{"compound": "gas-phase reaction MoO2Br2 + Si(NH2)(OSiH3)3 → MoO2(NHSi(OSiH3)3)Br + HBr", "system": "second reactant: a molecular model of an amino group on oxide; surface modeled: silicon oxynitride", "method": "transition-state theory with Eckart tunneling on r2SCAN-D4//ωB97X-D3(BJ)", "remark": "not checked against measurements; another of the model's groups binds in the highest saddle, which may lie too low", "decadic logarithm of the reaction rate constant in cm³ per molecule per second at 100 °C in the high-pressure limit": -23.6, "decadic logarithm of the reaction rate constant in cm³ per molecule per second at 200 °C in the high-pressure limit": -22.4, "decadic logarithm of the reaction rate constant in cm³ per molecule per second at 300 °C in the high-pressure limit": -21.5, "decadic logarithm of the reaction rate constant in cm³ per molecule per second at 400 °C in the high-pressure limit": -20.9}
{"compound": "gas-phase silylation WH2Cp2 + Si2H6 → WH(SiH3)Cp2 + SiH4", "method": "transition-state theory with Eckart tunneling on PBE0-D3(BJ)//ωB97X-D3(BJ)", "remark": "not checked against measurements; a lower saddle may exist", "decadic logarithm of the reaction rate constant in cm³ per molecule per second at 100 °C in the high-pressure limit": -37.2, "decadic logarithm of the reaction rate constant in cm³ per molecule per second at 200 °C in the high-pressure limit": -32.3, "decadic logarithm of the reaction rate constant in cm³ per molecule per second at 300 °C in the high-pressure limit": -29.2, "decadic logarithm of the reaction rate constant in cm³ per molecule per second at 400 °C in the high-pressure limit": -26.9}
{"compound": "gas-phase conversion of Ti(N(CH3)2)4 to Ti(N(CH3)2)3(SiH3) by SiH4 with elimination of HN(CH3)2", "method": "transition-state theory with Eckart tunneling on ωB97M-V//ωB97X-D3(BJ)", "remark": "not checked against measurements", "decadic logarithm of the reaction rate constant in cm³ per molecule per second at 100 °C in the high-pressure limit": -31.4, "decadic logarithm of the reaction rate constant in cm³ per molecule per second at 200 °C in the high-pressure limit": -27.5, "decadic logarithm of the reaction rate constant in cm³ per molecule per second at 300 °C in the high-pressure limit": -24.9, "decadic logarithm of the reaction rate constant in cm³ per molecule per second at 400 °C in the high-pressure limit": -23.1}
{"compound": "gas-phase reaction WF6 + Si(NH2)4 → W(NH2)F5 + SiF(NH2)3", "system": "second reactant: a molecular model of an amino group; surface modeled: silicon nitride", "method": "transition-state theory with Eckart tunneling on PW6B95-D3(BJ)//ωB97X-D3(BJ)", "remark": "not checked against measurements; part of the path wasn't followed, so the barrier may be higher", "decadic logarithm of the reaction rate constant in cm³ per molecule per second at 100 °C in the high-pressure limit": -19.4, "decadic logarithm of the reaction rate constant in cm³ per molecule per second at 200 °C in the high-pressure limit": -18.5, "decadic logarithm of the reaction rate constant in cm³ per molecule per second at 300 °C in the high-pressure limit": -18.0, "decadic logarithm of the reaction rate constant in cm³ per molecule per second at 400 °C in the high-pressure limit": -17.6}
{"compound": "the gas-phase reaction Al(CH3)3 + SiH3NHSiH3 → Al(N(SiH3)2)(CH3)2 + CH4", "system": "second reactant: a molecular model of an imide bridge; surface modeled: silicon nitride", "method": "transition-state theory with Eckart tunneling on PBE0-D3(BJ)//ωB97X-D3(BJ)", "remark": "not checked against measurements", "decadic logarithm of the reaction rate constant in cm³ per molecule per second at 100 °C in the high-pressure limit": -16.0, "decadic logarithm of the reaction rate constant in cm³ per molecule per second at 200 °C in the high-pressure limit": -15.8, "decadic logarithm of the reaction rate constant in cm³ per molecule per second at 300 °C in the high-pressure limit": -15.6, "decadic logarithm of the reaction rate constant in cm³ per molecule per second at 400 °C in the high-pressure limit": -15.5}
{"compound": "homogeneous gas reaction AlH(CH3)2 + NH2 → Al(CH3)2 + NH3 (abstraction route)", "method": "transition-state theory with Eckart tunneling on ωB97M-V//ωB97X-D3(BJ)", "remark": "in ωB97M-V at 300 °C it's limited by collisions, so only an upper bound; overstated, as the saddle lies below the reactants", "decadic logarithm of the reaction rate constant in cm³ per molecule per second at 100 °C in the high-pressure limit": -9.2, "decadic logarithm of the reaction rate constant in cm³ per molecule per second at 200 °C in the high-pressure limit": -9.2, "decadic logarithm of the reaction rate constant in cm³ per molecule per second at 300 °C in the high-pressure limit": -9.1, "decadic logarithm of the reaction rate constant in cm³ per molecule per second at 400 °C in the high-pressure limit": -9.1}
{"compound": "vapor-phase conversion of SiCl4 and SiH2I2 into SiCl3I and SiH2ClI by exchange of ligands", "method": "transition-state theory with Eckart tunneling on r2SCAN-D4//ωB97X-D3(BJ)", "remark": "not checked against measurements", "decadic logarithm of the reaction rate constant in cm³ per molecule per second at 100 °C in the high-pressure limit": -40.0, "decadic logarithm of the reaction rate constant in cm³ per molecule per second at 200 °C in the high-pressure limit": -34.7, "decadic logarithm of the reaction rate constant in cm³ per molecule per second at 300 °C in the high-pressure limit": -31.2, "decadic logarithm of the reaction rate constant in cm³ per molecule per second at 400 °C in the high-pressure limit": -28.8}
{"compound": "gas-phase silylation Co(acac)2 + SiH4 → Co(SiH3)(acac) + Hacac", "system": "Hacac: acetylacetone (enol), acac: acetylacetonate", "method": "transition-state theory with Eckart tunneling on PBE0-D3(BJ)//ωB97X-D3(BJ)", "remark": "not checked against measurements", "decadic logarithm of the reaction rate constant in cm³ per molecule per second at 100 °C in the high-pressure limit": -32.0, "decadic logarithm of the reaction rate constant in cm³ per molecule per second at 200 °C in the high-pressure limit": -27.8, "decadic logarithm of the reaction rate constant in cm³ per molecule per second at 300 °C in the high-pressure limit": -25.1, "decadic logarithm of the reaction rate constant in cm³ per molecule per second at 400 °C in the high-pressure limit": -23.1}
{"compound": "the gas-phase silylation RuCl2(CO)3 + SiH4 → Ru(SiH3)Cl(CO)3 + HCl", "method": "transition-state theory with Eckart tunneling on ωB97M-V//ωB97X-D3(BJ)", "remark": "not checked against measurements", "decadic logarithm of the reaction rate constant in cm³ per molecule per second at 100 °C in the high-pressure limit": -13.8, "decadic logarithm of the reaction rate constant in cm³ per molecule per second at 200 °C in the high-pressure limit": -13.7, "decadic logarithm of the reaction rate constant in cm³ per molecule per second at 300 °C in the high-pressure limit": -13.6, "decadic logarithm of the reaction rate constant in cm³ per molecule per second at 400 °C in the high-pressure limit": -13.4}
{"compound": "the gas-phase protolysis Mo(CH2CHCH2)Cp(CO)2 + HCl → MoCpCl(CO)2 + CH3CHCH2", "method": "transition-state theory with Eckart tunneling on PBE0-D3(BJ)//ωB97X-D3(BJ)", "remark": "the same calculation in ωB97M-V missed its lab check on rates", "decadic logarithm of the reaction rate constant in cm³ per molecule per second at 100 °C in the high-pressure limit": -26.3, "decadic logarithm of the reaction rate constant in cm³ per molecule per second at 200 °C in the high-pressure limit": -23.5, "decadic logarithm of the reaction rate constant in cm³ per molecule per second at 300 °C in the high-pressure limit": -21.7, "decadic logarithm of the reaction rate constant in cm³ per molecule per second at 400 °C in the high-pressure limit": -20.4}
{"compound": "the gas-phase silylation B(CH3)3 + SiH4 → CH3B(CH3)SiH3 + CH4", "method": "transition-state theory with Eckart tunneling on PBE0-D3(BJ)//ωB97X-D3(BJ)", "remark": "not checked against measurements", "decadic logarithm of the reaction rate constant in cm³ per molecule per second at 100 °C in the high-pressure limit": -28.3, "decadic logarithm of the reaction rate constant in cm³ per molecule per second at 200 °C in the high-pressure limit": -25.1, "decadic logarithm of the reaction rate constant in cm³ per molecule per second at 300 °C in the high-pressure limit": -23.0, "decadic logarithm of the reaction rate constant in cm³ per molecule per second at 400 °C in the high-pressure limit": -21.4}
{"compound": "the gas-phase abstraction Ga(CH3)3 + OH → Ga(CH2)(CH3)2 + H2O", "method": "transition-state theory with Eckart tunneling on CCSD(T)//ωB97X-D3(BJ)", "remark": "this method's rates of abstraction were about tenfold off measurements; in ωB97M-V at 300 °C it's limited by collisions, so only an upper bound; overstated, as the saddle lies below the reactants; its basis overbinds saddles with such heavy atoms, so the barrier is probably too low", "decadic logarithm of the reaction rate constant in cm³ per molecule per second at 100 °C in the high-pressure limit": -9.2, "decadic logarithm of the reaction rate constant in cm³ per molecule per second at 200 °C in the high-pressure limit": -9.2, "decadic logarithm of the reaction rate constant in cm³ per molecule per second at 300 °C in the high-pressure limit": -9.2, "decadic logarithm of the reaction rate constant in cm³ per molecule per second at 400 °C in the high-pressure limit": -9.3}
{"compound": "the gas-phase ligand exchange MoO2Br2 + SiH2Cl2 → MoO2BrCl + SiH2BrCl", "method": "transition-state theory with Eckart tunneling on PBE0-D3(BJ)//ωB97X-D3(BJ)", "remark": "not checked against measurements", "decadic logarithm of the reaction rate constant in cm³ per molecule per second at 100 °C in the high-pressure limit": -29.1, "decadic logarithm of the reaction rate constant in cm³ per molecule per second at 200 °C in the high-pressure limit": -26.1, "decadic logarithm of the reaction rate constant in cm³ per molecule per second at 300 °C in the high-pressure limit": -24.2, "decadic logarithm of the reaction rate constant in cm³ per molecule per second at 400 °C in the high-pressure limit": -22.8}
{"compound": "vapor-phase conversion of VOCl3 and BH3 into VH(O)Cl2 and BH2Cl by exchange of ligands", "method": "transition-state theory with Eckart tunneling on ωB97M-V//ωB97X-D3(BJ)", "remark": "not checked against measurements; overstated, as the saddle lies below the reactants", "decadic logarithm of the reaction rate constant in cm³ per molecule per second at 100 °C in the high-pressure limit": -12.8, "decadic logarithm of the reaction rate constant in cm³ per molecule per second at 200 °C in the high-pressure limit": -13.0, "decadic logarithm of the reaction rate constant in cm³ per molecule per second at 300 °C in the high-pressure limit": -13.0, "decadic logarithm of the reaction rate constant in cm³ per molecule per second at 400 °C in the high-pressure limit": -13.1}
{"compound": "gas-phase reaction MoCp2 + Si(NH2)4 → MoH(NHSi(NH2)3)Cp2", "system": "second reactant: a molecular model of an amino group; surface modeled: silicon nitride", "method": "transition-state theory with Eckart tunneling on PW6B95-D3(BJ)//ωB97X-D3(BJ)", "remark": "not checked against measurements; needs a change of spin, so may be far slower", "log₁₀ k_∞ at 100 °C (singlet PES, k_∞ in cm³ molec⁻¹ s⁻¹)": -22.6, "log₁₀ k_∞ at 200 °C (singlet PES, k_∞ in cm³ molec⁻¹ s⁻¹)": -21.3, "log₁₀ k_∞ at 300 °C (singlet PES, k_∞ in cm³ molec⁻¹ s⁻¹)": -20.3, "log₁₀ k_∞ at 400 °C (singlet PES, k_∞ in cm³ molec⁻¹ s⁻¹)": -19.6}
{"compound": "gas-phase reaction Hf(N(CH3)2)3Cp + Si(NH2)4 → Hf(NHSi(NH2)3)(N(CH3)2)2Cp + HN(CH3)2", "system": "second reactant: a molecular model of an amino group; surface modeled: silicon nitride", "method": "transition-state theory with Eckart tunneling on r2SCAN-D4//ωB97X-D3(BJ)", "remark": "not checked against measurements; another of the model's groups binds in the highest saddle, which may lie too low; overstated, as the saddle lies below the reactants", "decadic logarithm of the reaction rate constant in cm³ per molecule per second at 100 °C in the high-pressure limit": -18.1, "decadic logarithm of the reaction rate constant in cm³ per molecule per second at 200 °C in the high-pressure limit": -17.9, "decadic logarithm of the reaction rate constant in cm³ per molecule per second at 300 °C in the high-pressure limit": -17.8, "decadic logarithm of the reaction rate constant in cm³ per molecule per second at 400 °C in the high-pressure limit": -17.6}